MACE-MPA-0 (machine-learned potential) gives Pb substituting for Pt (next to 4 Co, 4 Ni and 4 Pt) in CoPt2Ni2 (space group I4mm) (1 in 10) a substitution energy E_sub of 1.24 eV. rVV10 gives I_Te (site 2 of 4) in InGa7Te4S4 (space group P3m1, no. 156) (substitution level 1/12) a substitution energy E_sub of 0.16 eV. rev-vdW-DF2 predicts that Ta_Nb in NbVSb4 (space group Cm, no. 8) (substitution level 1/6) (remark: doubtful: it includes the strain energy of another functional's geometry) has a substitution energy E_sub of 0.42 eV. BLYP predicts that Sb_P in SrRhPF (space group P4/nmm, no. 129) (substitution level 1/8) (remark: doubtful: it includes the strain energy of another functional's geometry) has a substitution energy E_sub of 1.02 eV. SevenNet-l3i5 (machine-learned potential) gives a substitutional vanadium impurity at the Cr site (next to 4 Cr and 4 Ti) in TiCr2Mn (space group F-43m, no. 216) (substitution level 1/16) a substitution energy E_sub of 0.14 eV. SevenNet-l3i5 (machine-learned potential) gives Bi substituting for As in La4Ge2As (space group I-42d) (1 in 4) a substitution energy E_sub of 1.05 eV. PBEsol gives Ga_Sn in PbSnS2 (space group P-1, no. 2) (substitution level 1/8) (remark: doubtful) a substitution energy E_sub of 0.45 eV. MACE-MPA-0 (machine-learned potential) predicts that I_Br in Cs2TlTiBr6 (space group I4/mmm, no. 139) (substitution level 1/18) has a substitution energy E_sub of 0.61 eV. HSE06 predicts that As_Ga in chalcopyrite CuGaSe2 (space group I-42d, no. 122) (substitution level 1/8) (remark: doubtful: it includes the strain energy of another functional's geometry) has a substitution energy E_sub of 2.73 eV. r2SCAN+SOC predicts that Pb_Ga in Zr5Co2Ga (space group I4/mcm, no. 140) (substitution level 1/4) has a substitution energy E_sub of 0.52 eV. PET-OMat-S (machine-learned potential) gives Co_Fe (site 2 of 4) in TaNb2Fe8Al (space group P3m1, no. 156) (substitution level 1/24) a substitution energy E_sub of -0.07 eV. PET-OMAD-S (machine-learned potential) predicts that I_Te in Cs2NaLiTe2 (space group P-4m2, no. 115) (substitution level 1/8) has a substitution energy E_sub of -0.49 eV. r2SCAN gives Si_O in delafossite PdCoO2 (space group R-3m, no. 166) (substitution level 1/14) a substitution energy E_sub of 5.05 eV. BLYP predicts that Ru_Sn in stannite Cu2HgSnTe4 (substitution level 1/4) (remark: doubtful: it includes the strain energy of another functional's geometry) has a substitution energy E_sub of 1.50 eV. PBEsol predicts that Fe_Co in TiTaRuCo (space group Pmmm, no. 47) (substitution level 1/8) has a substitution energy E_sub of -0.16 eV. PBEsol gives Mn_Cu (site 1 of 2) in tetragonal Cu3AsS4 (substitution level 1/12) a substitution energy E_sub of -0.15 eV. HSE06 gives Li_Au (next to 10 Au and 2 Sn) in Au5Sn (space group R32, no. 155) (substitution level 1/20) a substitution energy E_sub of -1.27 eV. PBEsol gives P_S (site 2 of 6) in Cd3Zn5S6Te2 (space group P3m1, no. 156) (substitution level 1/18) a substitution energy E_sub of 1.94 eV. PBEsol gives Pb_Ir in a sheet of IrSF (substitution level 1/12) a substitution energy E_sub of -0.37 eV. vdW-DF-C09 gives Pb substituting for Ir in Ba2LuIrO6 (space group Fm-3m) (1 in 4) (remark: doubtful: it includes the strain energy of another functional's geometry) a substitution energy E_sub of 1.58 eV. LDA gives Ge_Ga (site 3 of 3) in Sr2Ga3 (space group C2/c, no. 15) (substitution level 1/18) (remark: doubtful: it includes the strain energy of another functional's geometry) a substitution energy E_sub of -0.62 eV. PET-OMAD-S (machine-learned potential) predicts that Pt_Ge in A15 Nb3Ge (substitution level 1/8) has a substitution energy E_sub of -0.26 eV. HSE06 gives Ge_Al (next to 4 Rh and 4 Ru) in RuRhCoAl3 (space group P4mm, no. 99) (substitution level 1/12) a substitution energy E_sub of 0.83 eV. r2SCAN+SOC gives Ge substituting for Ir in IrSn (space group P-3m1) (1 in 18) (remark: doubtful: it includes the strain energy of another functional's geometry) a substitution energy E_sub of 0.70 eV. PBEsol predicts that Al substituting for Ga in TaPd9Ga2 (space group P4/mmm) (1 in 8) has a substitution energy E_sub of -0.58 eV. PET-OMat-S (machine-learned potential) predicts that Zn substituting for Co in Sc4IrCo2 (space group R-3m) (1 in 8) has a substitution energy E_sub of -0.15 eV. optB88-vdW gives Ge_C (next to 6 Zr) in Hf3Zr3C2N4 (space group P3m1, no. 156) (substitution level 1/6) (remark: doubtful: it includes the strain energy of another functional's geometry) a substitution energy E_sub of 3.80 eV. SevenNet-l3i5 (machine-learned potential) gives Zn_Cu in TaNb4Cu4Si4 (space group I4/m, no. 87) (substitution level 1/8) a substitution energy E_sub of 0.09 eV. r2SCAN+SOC gives W_V in L21 VNi2Ga (substitution level 1/8) a substitution energy E_sub of 1.15 eV. LDA predicts that W_Na (6-fold site) in Na2AuSn3 (space group P63/mmc, no. 194) (substitution level 1/8) (remark: doubtful: it includes the strain energy of another functional's geometry) has a substitution energy E_sub of 4.71 eV. HSE06 gives Pb substituting for Pd in TiPd2 (space group I4/mmm) (1 in 18) (remark: doubtful: it includes the strain energy of another functional's geometry) a substitution energy E_sub of 0.49 eV. r2SCAN predicts that P_O in tetragonal PdO (substitution level 1/16) has a substitution energy E_sub of 0.96 eV.